With GGA-PBEsol, we obtain for the Co impurity on the (111) surface of Cu (copper) [Fm-3m, cubic] (Co substituting for a surface-layer Cu atom at the foot of the close-packed B-type step (triangular microfacet) on unreconstructed vicinal (332), terrace width 11.7 Å, one Co per 7.6 Å of step) a z − z(unrelaxed step edge) of -2.12 Å, a lateral position relative to the bulk-terminated step edge (lower-terrace side positive) of 0.75 Å and a shortest cobalt-copper distance of 2.44 Å.